Computed values

The band of the antisymmetric Ru-C stretch of CH bonded to two C and Ru (mixed with the skeletal bend at CH bonded to two C and Ru; one mode per cell) at the reacting site before the step O-Ru(C5H5)* + H2O + H2O → O-Ru(OH)* + CpH + H2O (earlier: RuCp2 binds at O-H and loses Cp as CpH) on α-cristobalite SiO2(101) with 4.9 single silanols per nm² (1.6 nm² cell) was studied in PBEsol (remark: such values missed their lab check in r2SCAN+rVV10), where its harmonic wavenumber equals 483 cm-1.
Within r²SCAN, a native O interstitial next to Hf-site Si in hafnium oxide HfO₂ (Pca2₁) (charge -2, at a 3-fold site of O, C1 symmetry, local vibrational mode: the 3rd highest of 3 found about its light atoms) (remark: its lab check passed, but had no case like this; may lie within the host's longitudinal optical band) is found to have a harmonic wavenumber of 824 cm-1, a harmonic wavenumber (³⁰Si in place of ²⁸Si at the defect's Si) of 818 cm-1 and a harmonic wavenumber (¹⁸O in place of ¹⁶O at the defect's O) of 820 cm-1.
The band of the rock of CH3 bonded to N (mixed with the N-C stretch of CH2 bonded to C and N; rock of CH3 bonded to C; the higher in wavenumber of 2 such; one mode per cell) at the reacting site after the step N-Hf(NH2)(NEtMe)2* + NH3 → N-Hf(NH2)2(NEtMe)* + HNEtMe (earlier: Hf(NEtMe)4 binds at N-H and loses NEtMe as HNEtMe, then NH3 replaces the grafted group's NEtMe with NH2, releasing HNEtMe) on NH₂/NH-terminated β-Si₃N₄(0001) (6.0 NH₂ nm⁻², 6.0 NH nm⁻²) (lateral cell size 1.5 nm²) was studied in PBEsol (remark: such values missed their lab check in r2SCAN+rVV10; the product may have lower forms), where its harmonic wavenumber equals 1210 cm-1.
Within r²SCAN+rVV10, the band of the Zn-C stretch of CH2 bonded to C and Zn (one mode per cell) at the reacting site after the step ZnEt2 → ZnEt* + Et* on (2×2)-O/Ru(0001), 0.25 ML in hcp hollow sites (lateral cell size 1.0 nm²) (remark: such values missed their lab check in r2SCAN+rVV10; the product may have lower forms) is found to have a harmonic wavenumber of 532 cm-1 and a harmonic wavenumber with D in place of H of 486 cm-1.
The band of the scissor of GeH2 bonded to two Ge (mixed with the scissor of GeH2 bonded to Ge; one mode per cell) at the reacting site after the step Ge2H6(g) → Ge2H5* + H* (at the two atoms of one dimer (bare Si and bare Ge)) on bare silicon (001) surface with a 2×1 reconstruction (lateral cell size 2.4 nm²) was studied in PBEsol (remark: the product may have lower forms), where its harmonic wavenumber equals 812 cm-1.